First-principles data

ferroelectric o-phase (Pca21) Hf$_{0.5}$Zr$_{0.5}$O$_2$ (111) layer between two grounded Ru (0001) contacts, 6 cation planes thick, ordered alloy, hcp Ru strained to fit the film, abrupt single-domain model, polarization counted from cubic fluorite, with 1/2 O removed for each outermost cation at its top interface, at the bottom electrode
functional: PBEsol on r2SCAN+rVV10 geometries
remark: the same calculation in r2SCAN+rVV10 missed its lab check; includes any change in the interface's bonding
change in the electron barrier on polarization switching (pointing away from the electrode minus toward it): -0.23 eV

C_O in the W(110)/a-HfO$_2$/W(110) stack with 6.2 excess O per nm², 1.0 Å from the outermost atomic plane of the electrode at interface 1, coordinated by 1 Hf and 2 W, 8.8×10¹³ cm⁻²
functional: PBEsol
remark: one site in one model; not checked against measurements
formation energy at the electrode's Fermi level (against graphite and O2 molecules): 4.13 eV

added Cu atom in a-TiSi$_2$O$_6$, charge state q = +1, electron chemical potential at midgap, average over the cells' most stable sites
functional: DD-PBE0 on r2SCAN geometries
remark: not checked against measurements; a learned potential made the glass
solution energy (against a free Cu atom): -3.36 eV

the reaction Al(CH3)2Cl* → Al(CH3)Cl* + CH3* on Co(0001)
functional: harmonic transition-state theory on RPBE//rev-vdW-DF2
remark: it probably has a faster way to split; only an estimate, as no saddle converged; a reactant or product has no intact minimum
log10 of the backward rate constant in s⁻¹ (300 °C, per site at unit coverages): 1.9

bare Ru(0001), reaction [C5H6O2]H* + Hf(NMe2)4 → [C5H6O2]Hf(NMe2)3* + HNMe2 (Hf(NMe2)4 = tetrakis(dimethylamido)hafnium) at a full inhibitor layer of acetylacetone (enol) (bound by Hacac → C5H7O2* + ½ H2; 2.5 per nm²), less one molecule per cell,, 1.57 nm² cell
functional: optB88-vdW//r2SCAN+rVV10
remark: not checked against measurements; a higher saddle may lie on the way; an unconfirmed saddle
transition-state energy (relative to the separated reactants): -0.90 eV
activation barrier (from the adsorbed state): 0.20 eV

C on Si's site with added H near the interface of SiO2 on the polar faces of 4H-SiC, 0.8 Å into the 4H-SiC from interface 1, the Si face, (0001), of 4H-SiC against SiO2
functional: r2SCAN
remark: one site in one model; includes a wider rearrangement of the stack; the passivant doesn't stay bonded at the defect; not checked against measurements
binding energy (positive if bound) relative to a free H atom (Fermi level at the VBM of 4H-SiC): 3.32 eV

SiI$_4$ adspecies on the Si termination of tetragonal WSi$_2$(112)
functional: r2SCAN+rVV10//rev-vdW-DF2
remark: the same calculation in rev-vdW-DF2 missed its lab check on binding energies; a pose with a barely broken bond is lower; some starts fell apart, so it may be short-lived
harmonic free energy of adsorption at 10 Pa (200 °C): 0.54 eV
harmonic free energy of adsorption at 10 Pa (300 °C): 0.80 eV
harmonic free energy of adsorption at 10 Pa (400 °C): 1.05 eV

t-HfO$_2$ (space group P42/nmc) co-doped with 12.5% Al and 6.25% Ce on cation sites plus 3.12% compensating V_O per O site, zero stress, one Hf$_{26}$Al$_4$Ce$_2$O$_{62}$ special quasirandom structure (SQS)
functional: r2SCAN+rVV10
remark: the tetragonal cell is distorted, and is tetragonal only on average
density: 9.418 g/cm³
effective polar phonon frequency: 261 cm-1

zinc-blende InAs (F-43m), P on In's site
functional: r2SCAN+rVV10
Bader charge of the P atom (defect charge +2): -0.07 e

amorphous Ga-Zn mixed oxide with a molar Ga-to-Zn ratio of 5:1, O atom (bonded to 4 Ga at 1.89 to 2.10 Å), defect-free quenched configuration #2
functional: r2SCAN with semicore states
remark: such values missed their lab check; a learned potential made the glass
quadrupole coupling C_Q of ¹⁷O: 3.06 MHz

a-Al$_2$O$_3$ with an OH site density of 7.2 sites/nm², reaction MoCl5 → MoCl4* + Cl* at a full inhibitor layer of hexafluoroacetylacetone (enol) (bound by Hhfac + OH* → C5HO2F6* + H2O; 2.7 per nm²), less one molecule per cell,, A = 1.11 nm², P = 10 Pa
functional: transition-state theory on r2SCAN+rVV10
remark: not checked against measurements; in the adsorbed product the ligand only bridges to the surface; one patch of a glass that a learned potential made; the product can fall back, so it assumes a further step that takes 1 s; the slab has a lower form; with estimated vibrations
log10 of the net rate per site in s⁻¹, ignoring competing reactions (250 °C): -9.9
log10 of the net rate per site in s⁻¹, ignoring competing reactions (400 °C): -10.8
log10 of the net rate per site in s⁻¹, ignoring competing reactions (550 °C): -11.3

gaseous ZrH2Cl2, name: dichlorodihydridozirconium
functional: ωB97M-V//ωB97X-D3(BJ)
change in the cation's energy on relaxing from the neutral's geometry (the cation is rearranged): -2.92 eV
change in the anion's energy on relaxing from the neutral's geometry: -0.29 eV

Σ41 (910)[001] symmetric tilt grain boundary in bcc Nb
functional: r2SCAN
remark: this method missed its lab check; may depend on the cell's size
grain boundary energy: 0.681 J/m²
excess volume per area: 0.07 Å

NF$_3$ bound to hydroxylated monoclinic HfO$_2$($\bar{1}$11), areal OH densities: terminal 2.3/nm², bridging 2.3/nm², non-dissociative adsorption, θ = 0.76 nm⁻²
functional: RPBE-D3//r2SCAN+rVV10
remark: not checked against measurements; at best metastable, as a reacted form is lower in r2SCAN+rVV10
adsorption energy (negative if bound): -0.17 eV

rs-MgO (16-f.u. supercell, 2 Mg replaced with Be), one special quasirandom structure, (111) film biaxially strained by -2%, space group P1, pseudocubic a ≤ b ≤ c
functional: PBEsol on r2SCAN+rVV10 geometries
remark: this method missed its lab check
optical permittivity along a: 3.16
optical permittivity along b: 3.16
optical permittivity along c: 3.18

gaseous SeH⁺, triplet, cation of: selenium monohydride
functional: ωB97X-D3(BJ)
Se-H distance: 1.485 Å